Calculated properties

PBE run on GaIn2Sc3N6 (C2/m) finished: average distance between In and its 6 nearest neighbours = 2.307 Å, average distance between Ga and its 6 nearest neighbours = 2.214 Å
PBEsol run on Y3InAs2Br6 (Fmmm) finished: average distance between In and its 6 nearest neighbours = 2.846 Å